DFT results

With PBE0-D3(BJ), we obtain for the gas-phase reaction SbMe2Cl → SbMe2 + Cl a Sb-Cl distance to the leaving ligand in the reactant of 2.370 Å, a total Wiberg-Mayer bond order to the leaving ligand of 0.81, a relaxed force constant of the bond that breaks of 199 N/m, a Bader charge on the leaving ligand in the reactant of -0.59 e and an electronic dissociation energy to unrelaxed fragments of 355 kJ/mol.